NaLuS2 [R-3m], (11-20) surface, 7.7 Å film by HSE06@PBE => E_vac − E_CBM 2.14 eV
beta-tritin tetranitride, (0001) surface, 6.9 Å film by GGA-PBE => E_vac − E_CBM 5.55 eV
ordered Hf0.5Zr0.5O2 [No. 11], (010) surface, 7.2 Å film by GGA-PBEsol => E_vac − E_CBM 2.44 eV
gamma-zinc(II) chloride, two-dimensional crystal, 3 layers by PBE+D3 => E_vac − E_CBM 3.70 eV
ordered Mg0.2Zn0.8S, (11-20) surface slab, about 8 Å thick (on the ordered crystal's own axes), with Te for the outermost S by PBE+D3(BJ) => E_vac − E_CBM 3.33 eV
KF, (110) film, about 11 Å thick, with Na for the outermost K by r²SCAN => E_vac − E_CBM 1.14 eV
ordered GaSe0.5S0.5 [No. 8], two-dimensional crystal, 1 layer by r²SCAN+D3(BJ) => E_vac − E_CBM 3.62 eV
Ge3Si [P3m1], (11-20) surface, 11.9 Å film, hydrogen-capped by PW91 => E_vac − E_CBM 3.54 eV
1T-platinum(IV) selenide, two-dimensional crystal, 2 layers by LDA => E_vac − E_CBM 4.89 eV
YOI [P4/nmm], sheet, 1 layer by GGA-PBEsol => E_vac − E_CBM 2.81 eV
La4N2S3 [No. 58], (100) surface, 13.6 Å film by HSE03 (remark: doubtful: the cells may differ in a second way, such as a distortion that only some of them made, so their differences needn't come from the stated change) => E_vac − E_CBM 2.43 eV
CaV2O6 [C2/m], (010) surface, 3.7 Å film by GGA-PBE => E_vac − E_CBM 4.69 eV
BAlN2 [P3m1], (11-20) surface, 4.3 Å film by MS2 => E_vac − E_CBM 2.84 eV
matlockite PbFCl, (100) surface, 10.0 Å film by GGA-PBE => E_vac − E_CBM 3.00 eV
GaAlNAs [No. 156], (11-20) surface, 5.3 Å film by GGA-PBEsol => E_vac − E_CBM 4.21 eV
MoSeTe [No. 164], two-dimensional crystal, 2 layers by rVV10 => E_vac − E_CBM 4.54 eV
ordered Mg0.6Zn0.4O [No. 12], (100) surface, 17.3 Å film by GGA-PBEsol => E_vac − E_CBM 3.94 eV
ordered CrICl0.5Br1.5, two-dimensional crystal by HSE06 (remark: doubtful) => E_vac − E_CBM 4.62 eV
ordered CdSe0.5Te0.5 [No. 156], (11-20) surface, 8.9 Å film by HSE06@PBE => E_vac − E_CBM 3.79 eV
Ga2NP [No. 156], (11-20) surface, 7.1 Å film by GGA-PBEsol => E_vac − E_CBM 4.38 eV
Bi3Sb3Se4Te5, sheet by LAK (remark: doubtful) => E_vac − E_CBM 4.02 eV
w-boron nitride, (10-10) surface, 6.6 Å film by GGA-PBEsol => E_vac − E_CBM 1.36 eV [measured: BN (cubic, F-43m): electron affinity -0.3 eV]
arsenic(III) selenide [No. 12], two-dimensional crystal, 2 layers by PW91 => E_vac − E_CBM 4.45 eV
wurtzite magnesium telluride [No. 186], (10-10) surface, 7.9 Å film by HSE06@PBE => E_vac − E_CBM 3.00 eV
KCaCO3F [No. 187], (11-20) surface, 5.2 Å film by GGA-PBE => E_vac − E_CBM 1.75 eV
Te2GeO6 [No. 14], (010) surface, 13.8 Å film by revPBE+D3(BJ) => E_vac − E_CBM 4.06 eV
zinc-blende AlAs [F-43m], (110) surface, 12.0 Å film by WC => E_vac − E_CBM 4.34 eV [measured: AlAs (F-43m): electron affinity 3.5 eV (300 K)]
ordered Hf0.75Zr0.25S2 [No. 10], two-dimensional crystal, 2 layers by HSE06@PBE => E_vac − E_CBM 4.84 eV
stannic selenide, neutral V_Sn in a sheet, 36-atom cell by GGA-PBEsol => E_vac − E_CBM 5.12 eV
Li2MgZrO4 [No. 119], (100) surface, 6.3 Å film by GGA-PBEsol => E_vac − E_CBM 2.23 eV
stishovite (silicon(IV) oxide), (110) surface, 11.8 Å film by HSE06@PBE => E_vac − E_CBM 3.28 eV [measured: SiO2 (amorphous): electron affinity 0.9 eV (300 K, approximate)]
SnPbO2 [P4/nmm], sheet, 1 layer by HSE06@PBE (remark: doubtful) => E_vac − E_CBM 1.57 eV